Compound & Case & Theory & Remark & Quadrupole coupling C_Q of ⁶⁷Zn [MHz] & Field-gradient asymmetry η \\
\hline
In-Ga-Zn oxide (amorphous, 2:1:3 metal atomic ratio) & Zn atom (bonded to 4 O; 3.74 Å from the defect) at an O vacancy holding one H (charge +1; as H on metal; the missing O was bonded to 1 In and 2 Zn; nearest metals Zn at 2.0 Å, Zn at 2.2 Å, In at 2.5 Å, Zn at 3.0 Å and In at 3.1 Å) & r2SCAN meta-GGA & such values missed their lab check; a learned potential made the glass & 12.2 & 0.80 \\